First-principles data

r²SCAN on HSE06 geometries predicts that Ca on Al's site next to Mg on Al's site in wurtzite AlN [P63mc] (charge 0, spin 1, about Cs symmetry, nucleus: Al with 4 N at 1.86 to 1.94 Å, 1.94 Å from the atom with the most spin) (remark: the ground state is unsure) has an e²qQ/h of ²⁷Al of 8.22 MHz and a spin density integrated over the atom's Voronoi cell of -0.002 electrons.

HSE predicts that a carbon–magnesium defect pair (C_O–Mg_Al) in α-Al2O3 [R-3c] (charge -1, spin 1, about C1 symmetry, nucleus: Al with 5 O at 1.87 to 2.01 Å and 1 C at 1.90 Å, 1.9 Å from the atom with the most spin) has an e²qQ/h of ²⁷Al of -13.9 MHz, a ηQ of 0.10, a spin density integrated over the atom's Voronoi cell of 0.013 electrons, a net s-electron spin within the atom's projector augmented-wave sphere of -0.006 electrons, a Np↑ − Np↓ in the atom's PAW sphere of -0.004 electrons and an integrated d spin density inside the atomic PAW sphere of 0.007 electrons.

PBEsol on HSE06 geometries predicts that Al on Zr's site next to W on Hf's site in HfZrO4 [Pc] (polar orthorhombic phase, Hf and Zr in alternate (001) planes, charge -2, spin 3/2, about C1 symmetry, nucleus: Al with 6 O at 1.87 to 2.08 Å, part of the defect, 3.62 Å from the atom with the most spin) has an e²qQ/h of ²⁷Al of -3.52 MHz and a spin density integrated over the atom's Voronoi cell of 0.012 electrons.